formula  case  method  remark  Cu 2p3/2 core-electron binding energy (CEBE) from E_F on a scale anchored to one measured line [eV]  Cu 2p3/2 CLS relative to the substrate component [eV]  initial-state contribution to the Cu 2p3/2 core-level shift relative to the substrate peak [eV]  Cu 2p3/2 final-state shift vs. the substrate line [eV]
clean Cu(111) surface  surface Cu atom (bonded to 9 Cu, and to O of the adsorbate; 0.1 Å above the adsorbate-free surface's top heavy atom) beside intact adsorbed EtCOOH, adsorbate coverage of 1.14 per nm²  r2SCAN ΔSCF on r2SCAN+rVV10 geometries  its lab check passed, but had no case like this  932.46  -0.34  -0.28  -0.06